Simulation summary

At the r²SCAN+rVV10 level, the band of the O-H stretch of weakly hydrogen-bonded OH bonded to Si (the higher in wavenumber of 2 such; 3 modes per cell) at the reacting site before the step O-H* + Hf(OiPr)4 → O-Hf(OiPr)3* + iPrOH on (101) surface of α-cristobalite SiO$_{2}$ with 4.9 Q³ silanols/nm² (lateral cell size 1.6 nm²) (remark: such values missed their lab check in r2SCAN+rVV10) shows an intensity-weighted mean harmonic frequency of 3773 1/cm and a harmonic wavenumber after deuteration (H → D) of 2747 1/cm.

According to r²SCAN, a pair made of substitutional carbon on the nitrogen site and substitutional calcium on the aluminum site (C$_\text{N}$–Ca$_\text{Al}$) in aluminum nitride (charge +4, C1 symmetry, local vibrational mode: the only one, mainly a stretch of N-C) has a harmonic vibrational wavenumber of 2155 1/cm, a harmonic wavenumber ν̃ with the defect's carbon-12 atom replaced by carbon-13 of 2107 1/cm and a harmonic vibrational frequency with one ¹⁴N atom 1.17 Å from the defect's C replaced by ¹⁵N of 2125 1/cm.

According to rev-vdW-DF2, the band of the rock of PH2 bonded to Ge (one mode per cell) at the reacting site after the step PH3(g) → PH2* + H* (at two bonded surface atoms (bare Ge and bare Ge)) on otherwise H-covered Si(110) (1.3 nm² cell) (remark: the product may have lower forms) has an ω$_{harm}$ of 653 1/cm.

At the PBEsol at r²SCAN's lattice level, a pair made of substitutional magnesium on the silicon site and substitutional titanium on the silicon site (Mg$_\text{Si}$–Ti$_\text{Si}$) in 4H-silicon carbide (space group No. 186) (4H polytype, charge -2, C1 symmetry, local vibrational mode: the 2nd highest of 5, mostly of atoms other than the defect's Mg, in a phonon gap) (remark: its lab check passed, but had no case like this) shows a harmonic vibrational wavenumber of 690 1/cm.